| compound | space group | system | functional | density of states within about 0.2 eV of the Fermi energy [states/eV per atom] |
|---|---|---|---|---|
| La3Ru2Cu4 | C2/m | (110) surface, 7.8 Å film | hybrid DFT (HSE06) | 0.333 |